We ran DFT-HSE06 on the Ni_Ga defect in GaAl3P4 (P-43m) (alloy with an ordered atomic arrangement) (remark: this method missed its lab check on levels) and found that its luminescence band width at 300 K for capture of an electron by the defect with charge 0 is 0.27 eV.

When Mn on Ga's site in β-Ga2O3 (C2/m) (charge -1, spin 5/2, on the Ga site with 6 O at a mean 2.00 Å, about Cs symmetry, nucleus: O with 2 Ga at 1.80 to 1.89 Å and 1 Mn at 2.09 Å, 2.09 Å from the atom with the most spin, mean of 2 alike) is calculated with PBEsol on HSE06 geometries, the isotropic ¹⁷O HFCC is -9.66 MHz, the anisotropic part b of the ¹⁷O hyperfine interaction (A∥ = a_iso + 2b) is -1.05 MHz, the ¹⁷O quadrupole coupling constant is -4.56 MHz and the ∫(ρ↑ − ρ↓) dV over the atom's Voronoi cell is 0.075 electrons.